DFT results

- InCdSbS (No. 160): BLYP C44 16.01 GPa, Poisson's ratio ν_H in the Hill approximation 0.301, v_L (polycrystal) 3.619 km/s, shear sound speed (polycrystalline) 1.932 km/s, Debye temperature from elastic wave velocities 199.8 K
- ZrRu2Sn (Fm-3m): PBEsol atomic volume 16 Å³/atom
- Sb4TeSe3I4 (No. 156): PET-OMAD-S+D3(BJ) (machine-learned potential) ΔE_f -0.4 eV per atom
- Lu2Ba2O5 (No. 123): LDA (remark: doubtful) hole effective mass (harmonic mean over directions) 1.339 m_0
- Ti2Ta5 (R-3m), +2% uniaxial strain along [11-20]: r2SCAN density of states N(E) averaged over approximately E_F ± 0.2 eV 1.587 states/eV per atom, E_strain 2.472 meV atom⁻¹, axial stress under uniaxial loading (tensile positive) 2.374 GPa
- Nb3Cr3C2N4 (P3m1): PBEsol+SOC net magnetic moment μ 0.5 μB per atom
- VMo2Se6 (No. 12): r2SCAN+rVV10 (remark: doubtful: it includes the strain energy of another functional's geometry) ΔE_f -0.7 eV per atom
- Al6Cu (No. 12), pressurized to 15 GPa: LDA (VWN) density of states N(E) averaged over approximately E_F ± 0.2 eV 0.306 states/eV per atom